CaSr2I6 (space group C2/m), 2D sheet, number of layers: 1 by rVV10 → computed Eg^dir 3.955 eV
Zn2AlIr6Nb3Ca3 (space group F222) by PBEsol → cell volume per atom 18.8 Å³/atom
In4P2AsSb (space group P-4m2), neutral P antisite on the Sb site, 32-atom supercell, elemental reference states by mBEEF (remark: doubtful: it includes the strain energy of another functional's geometry) → E_f -0.36 eV
La4N2SSe2 (space group C2/m) by PBEsol → B0 61 GPa
Nb2HfSe6, Ta-for-Nb substitution in a sheet, 1 out of 6 by PET-OMat-S (machine-learned potential) (remark: doubtful: the cells may differ in a second way, such as a distortion that only some of them made, so their differences needn't come from the stated change) → energy of substitution -0.09 eV
chalcopyrite silver indium diselenide, Nb-for-In substitution, 1 out of 8 by HSE06 (remark: doubtful: it includes the strain energy of another functional's geometry) → energy of substitution 0.81 eV
Ga3NbZr4(101) (space group I4/mcm), 4.7-Å-thick slab by r2SCAN → γ_surf 1.78 J/m2
Co2Ni3Cu2 (space group Cm) by BLYP → computed electronic band gap 0.00 eV
Li3Cs2I5(010) (space group C2/m), 9.3-Å-thick slab by HSE06 → electron affinity χ 1.64 eV
Sn2LiNaBr6 (space group R3), Al-for-Sn substitution (site 1 of 2), 1 out of 6 by r2SCAN → total spin moment per cell 1 μB, maximum local spin moment 0.359 μB
Pd2MgCa2(010) (space group Immm), 11.7-Å-thick slab by HSE06 (remark: doubtful: it includes the strain energy of another functional's geometry) → γ_surf 0.93 J/m2
Ag2Y3Si4 (space group C2/m), neutral native Si interstitial, 27-atom supercell by LDA → density of states within about 0.4 eV of the Fermi energy 0.344 states/eV per atom
Ga3PtRu2(101) (space group P4/mmm), 8.6-Å-thick slab by HSE06 (remark: doubtful) → electron work function 4.06 eV
CuIr8(100) (space group I4/mmm), 8.1-Å-thick slab by HSE06 → computed electronic band gap 0.00 eV
Al3Cu2PtZr3(10-10) (space group P-62m), 11.4-Å-thick slab by HSE06 → computed electronic band gap 0.00 eV
Ga3NiLa4 (space group Pmm2), neutral La monovacancy (17-fold site), 32-atom supercell by PBEsol → density of states within about 0.4 eV of the Fermi energy 1.009 states/eV per atom
PbCoIrO6 (space group P-31m) by r2SCAN → maximum local spin moment 0.374 μB
Ga2Co3Mn (space group P-3m1), neutral Co monovacancy (next to 4 Ga and 4 Mn), 36-atom supercell, elemental reference states by PBEsol → E_f 1.04 eV
Fe4PtPd2Ni3 (space group P4mm) by r2SCAN → a-axis length 2.648 angstrom, c-axis lattice parameter 18.00 angstrom
Sc4ZrCu5 (space group P4/mmm) by r²SCAN+D3(BJ) → density of states within about 0.4 eV of the Fermi energy 0.814 states/eV per atom
Rh3W(100) (space group Pmmn), 6.5-Å-thick slab by HSE06 → computed electronic band gap 0.00 eV
Cu2LuSi2 (space group I4/mmm) by r2SCAN → a-axis length 3.885 angstrom, c-axis lattice parameter 9.947 angstrom [experiment: a = 3.907, c = 9.995 Å (ThCr2Si2 type, powder, 300 K, X-ray diffraction)]
TiGeTe4 (space group Cmc21) by SevenNet-0+D3(BJ) (machine-learned potential) → lowest ω_opt(Γ) (< 0 if imaginary) 17.59 1/cm
SnLu2Te (space group I-42d) by PBEsol (remark: doubtful: the gap is so narrow that the bands may be inverted) → CBM effective mass 1.24 m_0
GaAl4P4As (space group Imm2) by r2SCAN → computed Eg^dir 1.663 eV
Cu2Ag2Co3(100) (space group I4mm), 6.6-Å-thick slab by HISS → computed electronic band gap 0.00 eV
Au3TlO6 (space group C2/m), Mn-for-Au substitution (site 2 of 2), 1 out of 9 by r2SCAN (remark: doubtful: it includes the strain energy of another functional's geometry) → energy of substitution -4.19 eV
Ni3Te2Se4(010) (space group C2/m), 5.5-Å-thick slab by PBEsol → γ_surf 0.70 J/m2
Ni5Mo (space group F-43m), W-for-Mo substitution, 1 out of 4 by WC (remark: doubtful: it includes the strain energy of another functional's geometry) → energy of substitution -0.14 eV
Zn3HgMg2Te6 (space group P3m1), neutral Zn antisite on the Mg site (site 2 of 2), 36-atom supercell by HSE06 → computed largest energy gap near the Fermi level 1.336 eV, computed energy gap between occupied and unoccupied states 1.336 eV
HgMnRb2Cl6(10-10) (space group R-3), 8.4-Å-thick slab by HSE06 (remark: not the ground state) → maximum local spin moment 4.533 μB
Ga2Al2P3As (space group C2), neutral Ga vacancy, 32-atom cell, from the pure elements by LDA (remark: doubtful: it includes the strain energy of another functional's geometry) → E_f 4.31 eV